α-quartz SiO2 in P3221, As on Si's site next to F on O's site, charge -2, atom: Si with 3 O at 1.66 to 1.72 Å, 1 F at 1.74 Å and 1 As at 2.50 Å, 1.3 Å from the defect by r2SCAN → QTAIM atomic charge of Si in the ground state 2.82 e, change in Si Bader charge relative to the perfect crystal -0.41 e